Simulation summary

MgZnSe2 in Pmn21
functional: PBEsol
shear sound speed (polycrystalline): 1.963 km s⁻¹
Debye temperature Θ$_D$ from the average sound velocity: 222.9 K

Ca2SnSeS2 in C2
functional: PET-OMAD-S (machine-learned potential)
shear sound speed (polycrystalline): 2.842 km s⁻¹
Debye temperature Θ$_D$ from the average sound velocity: 326.2 K

Zn3CuO4 in Pm-3m
functional: rVV10
shear sound speed (polycrystalline): 2.892 km s⁻¹
Debye temperature Θ$_D$ from the average sound velocity: 447.2 K

GaV in No. 65
functional: PBEsol
remark: doubtful: it relaxed to a cell whose proportions differ from the given one's by over 8%
shear sound speed (polycrystalline): 3.022 km s⁻¹
Debye temperature Θ$_D$ from the average sound velocity: 423.1 K

GaLiSSe in No. 24
functional: SevenNet-l3i5+D3(BJ) (machine-learned potential)
shear sound speed (polycrystalline): 2.201 km s⁻¹
Debye temperature Θ$_D$ from the average sound velocity: 266.0 K

Ag2CdZn3Al2S8 in P1
functional: PBEsol
shear sound speed (polycrystalline): 2.449 km s⁻¹
Debye temperature Θ$_D$ from the average sound velocity: 298.8 K

Al$_6$Mn$_3$NbV$_2$ in No. 44
functional: MACE-MPA-0 (machine-learned potential)
shear sound speed (polycrystalline): 2.715 km s⁻¹
Debye temperature Θ$_D$ from the average sound velocity: 385.2 K